clean molybdenum (110) surface, reaction AcOH → C2H3O* + O* + H* (in which further bonds part too; AcOH = acetic acid), 1.12 nm² of surface per supercell by RPBE//r2SCAN+rVV10 (remark: r2SCAN+rVV10 missed its lab check on barriers; the adsorbed molecule has a nearly broken bond) → reaction barrier from the adsorbed state 0.52 eV
amorphous SiO₂ surface with an OH density of 4.1 nm⁻², reaction C11H19O2* + H2O → Hthd + OH* at a full inhibitor layer of 2,2,6,6-tetramethyl-3,5-heptanedione (enol) (bound by Hthd + OH* → C11H19O2* + H2O; 1.4 per nm²), 1.45 nm² of surface per supercell by ωB97M-V//r2SCAN+rVV10 (remark: r2SCAN+rVV10 missed its lab check on layers' densities and losses; one patch of a glass that a learned potential made; the reference surface relaxed to a lower form; the slab has a lower form) → reaction barrier from the adsorbed state 1.36 eV, transition-state energy referenced to the reactants at infinite separation 0.92 eV, reaction energy from the separated reactants to the adsorbed products -0.24 eV, E(separated products) − E(separated reactants) 0.57 eV, gaseous product desorption energy 0.81 eV
Si-rich a-SiN:H with 13 at.% H (Si₅₂N₅₆H₁₆ model), reaction Si-Si + HF → Si-F + H-Si of one molecule with one Si-Si bond, reaction at the bond whose TS lies lowest of those examined by PBE0-D3(BJ) on r2SCAN+rVV10 geometries (remark: barely checked against measurements; the glass is a bond-switching model; probably about 0.2 eV too low, to judge by coupled cluster on molecules) → energy barrier relative to the most stable pre-reaction complex at the bond 1.01 eV
Ti(0001) with 0.8 Br per nm² on its terrace, etch step *TiBr2 + *Br → TiBr3(g) (the Ti is an adatom, and takes Br from the terrace), 1.19 nm² cell by rev-vdW-DF2//r2SCAN+rVV10 (remark: not checked against measurements; its electronic state is in doubt; other bonds change too; r2SCAN+rVV10's magnetism here may be an artefact) → Ea 0.23 eV, reverse activation energy from the adsorbed products 0.02 eV
unpassivated, adsorbate-free Si(001) surface, 2×1, reaction AsH3(g) → AsH2* + H* (dissociative adsorption; AsH2 goes to the Si atom and H to the Sn atom) at the two atoms of one dimer (bare Si and bare Sn), slab model with a 2.36 nm² lateral cell by RPBE//r2SCAN+rVV10 (remark: r2SCAN+rVV10 missed its lab check on barriers; a lower path may exist) → energy barrier measured from the adsorbed state 0.89 eV, apparent barrier referenced to separated reactants 0.38 eV, reverse activation energy 1.38 eV
otherwise hydrogen-terminated Si(001) 2x1 surface, reaction SnH3* → SnH* + H2(g) (elimination from an adsorbed fragment; the group's H leaves with one of its own H atoms) at the two atoms of one dimer (Si-SnH3 and Si-H), slab model with a 2.36 nm² lateral cell by r2SCAN+rVV10 (remark: not checked against measurements; a higher saddle may lie on the way; a lower path may exist; the surface rearranged as it relaxed) → Ea 1.33 eV, reverse activation energy from the adsorbed products 0.75 eV
F-terminated Si₀.₅Ge₀.₅(100)-(2×1) surface with one F per dimer atom, etch step F2(g) → F (on a further Si) + F (on its neighbour Si and a further Ge), with the surface's Si-Ge parted (the first reaction of F2 near the Si-Ge dimer bond of (*Ge)(*GeF)(*Si)SiF), Si site with initial d(Si–F) = 1.59 Å, d(Si–Si) = 2.36 Å, d(Si–Ge) = 2.39, 2.47 Å, 1.22 nm² supercell by HSE06-D3(BJ)//r2SCAN+rVV10 (remark: r2SCAN+rVV10 missed its lab check on barriers; another bond may react more easily; one random arrangement of the alloy) → energy barrier from the adsorbed state 0.14 eV, energy of the TS referenced to the separated reactants 0.15 eV, reverse activation energy 5.50 eV, overall barrier (largest rise from any state to a later one) 0.15 eV
clean iridium (111) surface, reaction BuSH → C4H9S* + H* (by C-H scission; BuSH = butanethiol), 1.02 nm² of surface per supercell by RPBE//r2SCAN+rVV10 (remark: r2SCAN+rVV10 missed its lab check on barriers) → reaction barrier from the adsorbed state 0.95 eV, transition-state energy referenced to the reactants at infinite separation 0.62 eV
amorphous HfO₂ surface with an OH density of 6.7 nm⁻², reaction OH* + MeSH → SMe* + H2O (MeSH = methanethiol), 1.19 nm² of surface per supercell by rev-vdW-DF2//r2SCAN+rVV10 (remark: r2SCAN+rVV10 missed its lab check on barriers; an unconfirmed saddle; one patch of a glass that a learned potential made; the saddle may be that of another motion) → reaction barrier from the adsorbed state 0.43 eV, transition-state energy referenced to the reactants at infinite separation -0.33 eV
H-covered, 2×2-reconstructed InP(001) surface, reaction Zn(CH3)2(g) + H* → ZnCH3* + CH4(g) (exchange with a surface group; the molecule's C atom bonds to the surface group's H atom, and the rest of the molecule stays on the surface) at a surface P atom, each dimer carrying one hydrogen atom, supercell area 1.39 nm² by RPBE//r2SCAN+rVV10 (remark: not checked against measurements) → energy barrier measured from the adsorbed state 0.96 eV, apparent barrier referenced to separated reactants 1.21 eV, reverse activation energy from the adsorbed products 2.00 eV, overall energy barrier including desorption (largest rise from any state to a later one) 1.21 eV
Al(111) with its terrace covered by 3.6 Br per nm², etch step *AlBr2 + *Br → AlBr3(g) (the Al is an adatom, and takes Br from the terrace), periodic surface cell, 1.10 nm² in area by rev-vdW-DF2//r2SCAN+rVV10 (remark: not checked against measurements) → Ea 0.01 eV, reverse activation energy from the adsorbed products 0.34 eV, overall barrier including desorption (largest rise from any state to a later one) 1.48 eV
Ru(0001)-(2×2)-O surface (0.25 ML, hcp sites), reaction MeOH → OMe* + H* (dissociative adsorption), slab model with a 1.01 nm² lateral cell by r2SCAN+rVV10 (remark: this method missed its lab check on barriers) → energy barrier measured from the adsorbed state 0.74 eV, apparent barrier referenced to separated reactants -0.42 eV, reverse activation energy 0.02 eV
F/NH-terminated amorphous Si₃N₄ (4.3 F nm⁻², 4.3 NH nm⁻²), reaction Mo(CO)6 → Mo(CO)5* + CO, 1.16 nm² of surface per supercell by r2SCAN+rVV10 (remark: this method missed its lab check on barriers; its edge-sharing tetrahedra may be unusually reactive; one patch of a glass that a learned potential made; the slab has a lower form) → reaction barrier from the adsorbed state 1.35 eV, transition-state energy referenced to the reactants at infinite separation 0.75 eV
amorphous TiO₂ surface with an OH density of 4.1 nm⁻², reaction O-H* + Hf(MeCp)2Me2 → O-Hf(MeCp)2Me* + CH4 (Hf(MeCp)2Me2 = dimethylbis(methylcyclopentadienyl)hafnium), 1.46 nm² of surface per supercell by rev-vdW-DF2//r2SCAN+rVV10 (remark: r2SCAN+rVV10 missed its lab check on barriers; one patch of a glass that a learned potential made) → reaction barrier from the adsorbed state 0.28 eV, transition-state energy referenced to the reactants at infinite separation -0.77 eV
hydroxylated monoclinic ZrO2(-111), with 4.5 bridging OH per nm², reaction O-Zr(C5H5)(NMe2)2* + O3 → O-Zr(NMe2)2(C5H5O3)* (oxidant's insertion; following O-H* + ZrCp(NMe2)3 → O-Zr(C5H5)(NMe2)2* + HNMe2; the grafted Zr is bonded to two O of the surface), 1.33 nm² cell by HSE06-D3(BJ)//r2SCAN+rVV10 (remark: not checked against measurements; a higher saddle may lie on the way; an electron probably moves on adsorption; one determinant describes ozone poorly; the surface has already gained unpaired spins) → energy barrier measured from the adsorbed state 1.47 eV
amorphous H₁₂Si₁₀₈ (a-Si:H, 10 at.% H), reaction Si-H + H2O → Si-OH + H2 of one molecule with one Si-H bond, at one 1.49 Å bond picked as typical, with the attacked Si bonded to H at 1.49, H at 1.49, Si at 2.30 and Si at 2.30 Å, and the leaving H to 1 Si by r2SCAN+rVV10 (remark: barely checked against measurements; a learned potential made the glass; probably about 0.2 eV too low, to judge by coupled cluster on molecules) → energy barrier relative to the most stable pre-reaction complex at the bond 1.19 eV
a-SiC:H (42 at.% H, Si₄₀C₄₄H₆₀), reaction Si-Si + H2 → Si-H + H-Si of one molecule with one Si-Si bond, reaction at the bond whose TS lies lowest of those examined by rev-vdW-DF2 on r2SCAN+rVV10 geometries (remark: barely checked against measurements; the glass is a bond-switching model; probably about 0.2 eV too low, to judge by coupled cluster on molecules) → energy barrier relative to the most stable pre-reaction complex at the bond 1.44 eV
clean copper (111) surface, reaction [C4H6O2]H* + RuO4 → [C4H6O2]ORuO2(OH)* at a full inhibitor layer of butanoic acid (bound by nPrCOOH → C4H7O2* + ½ H2; 6.1 per nm²), 1.48 nm² of surface per supercell by rev-vdW-DF2//r2SCAN+rVV10 (remark: not checked against measurements; an unconfirmed saddle; the adsorbed precursor is ionized, so this holds only at about one per cell) → reaction barrier from the adsorbed state 1.25 eV
amorphous WO₃, OH coverage 4.1 nm⁻² (native WOx model), reaction O-H* + MoO2(acac)2 → O-MoO(OH)(acac)2* (MoO2(acac)2 = bis(acetylacetonato)dioxomolybdenum), 1.46 nm² of surface per supercell by rev-vdW-DF2//r2SCAN+rVV10 (remark: r2SCAN+rVV10 missed its lab check on barriers; a lower path may exist; one patch of a glass that a learned potential made) → reaction barrier from the adsorbed state 0.79 eV, transition-state energy referenced to the reactants at infinite separation -0.52 eV
amorphous ZrSiO₄ network, reaction Zr-O + H2O → Zr-OH + H-O of one molecule with one Zr-O bond, for one representative 2.12 Å Zr–O bond, attacked Zr coordinated by 7 O, leaving O by 3 Zr, at 109° and 132° to the breaking bond by r2SCAN+rVV10 (remark: barely checked against measurements; a learned potential made the glass; other bonds change too; probably about 0.2 eV too low, to judge by coupled cluster on molecules; the search is unsure in glasses with a metal; includes the molecule's move from another atom, where it may react more easily; the attacked bond doesn't fully break) → energy barrier relative to the most stable pre-reaction complex at the bond 2.30 eV
amorphous Al₂O₃ surface with an OH density of 7.2 nm⁻², reaction SiMe(NMe2)3 → SiMe(NMe2)2* + NMe2* (SiMe(NMe2)3 = tris(dimethylamino)(methyl)silane), 1.11 nm² of surface per supercell by rev-vdW-DF2//r2SCAN+rVV10 (remark: r2SCAN+rVV10 missed its lab check on barriers; a lower path may exist; one patch of a glass that a learned potential made; the slab has a lower form) → reaction barrier from the adsorbed state 1.76 eV, transition-state energy referenced to the reactants at infinite separation 0.76 eV
clean AlAs(110), reaction Zn (adatom) + Al (top layer) → Zn (top layer) + Al (adatom) (an adatom's exchange into the top layer), 1.36 nm² cell by HSE06-D3(BJ)//r2SCAN+rVV10 (remark: not checked against measurements) → Ea 1.62 eV, reverse activation energy 0.76 eV
otherwise H-covered Ge(001)-2×1, reaction Ge2H6(g) → GeH3* + GeH3* (dissociative adsorption; GeH3 goes to the Sn atom and GeH3 to the Ge atom) at the two atoms of one dimer (bare Ge and bare Sn), 2.56 nm² cell by r2SCAN+rVV10 (remark: this method missed its lab check on barriers; a lower path may exist) → energy barrier measured from the adsorbed state 1.15 eV, apparent barrier referenced to separated reactants 0.58 eV, overall energy barrier (largest rise from any state to a later one) 1.15 eV
amorphous HfOF2, ligand transfer F* + SiCl4 → Cl* + SiFCl3, which hands Cl to a top Hf atom (originally bonded to 6 F), 1.39 nm² cell by HSE06-D3(BJ)//r2SCAN+rVV10 (remark: r2SCAN+rVV10 missed its lab check on barriers; a higher saddle may lie on the way; one site of one small amorphous model) → energy barrier from the adsorbed state 0.98 eV, energy of the TS referenced to the separated reactants 0.30 eV, reverse activation energy from the adsorbed products 0.99 eV, overall barrier including desorption (largest rise from any state to a later one) 0.98 eV